Calculated properties

At the SCAN level, Sn3PtS7Te in R3m (+2% uniaxial strain along [0001]) shows a conduction-band effective mass of 0.58 m_e.

According to r2SCAN-L, CuAu-type NiPt ((100)-plane biaxial strain: +2.4%) has a mean atomic volume of 14 Å³/atom.

At the LAK level, tetragonal BaCaZrTiO6 in No. 99 (lattice parameters set to BaPbZrTiO6 values) shows a calculated band-gap energy of 2.1 eV.

According to PBEsol, monoclinic Ir3Ni3Cu in No. 8 has a mean atomic volume of 12 Å³/atom.

At the HSE06 level, Si2CGe in C2/m (remark: doubtful: a label or description may not fit the structure that was computed) shows a DOS within ~0.2 eV of EF of 0.187 states/eV per atom.

At the LAK level, tetragonal Sr2CrTaO6 in No. 124 (remark: not the ground state) shows a magnetization M of 0.3 μB/atom.

At the HSE06 level, hexagonal MgAg5 in No. 189 shows a DOS within ~0.2 eV of EF of 0.234 states/eV per atom.

According to r2SCAN, hexagonal LuV2 in No. 191 has a DOS within ~0.2 eV of EF of 0.925 states/eV per atom and an average Fermi velocity of 3.016 10⁵ m/s.

At the PBEsol level, Nb3V2W3 in Immm shows a B0 of 232 GPa.

At the rSCAN level, Co2TaAl in P4/mmm (on the lattice of Ti2TaAl) shows a magnetization M of 0.5 μB/atom. Experimentally, unstrained Co2TaAl (phase not stated) has a saturation moment per atom of 0.375 μB (at 4.2 or 5 K).

According to PBEsol, rhombohedral Y4N3 in No. 166 (under an applied pressure of 4 GPa) has a mean atomic volume of 16 Å³/atom.

At the optPBE-vdW level, paratellurite (TeO2) shows a median of the energy distribution of optical transitions of 6.072 eV.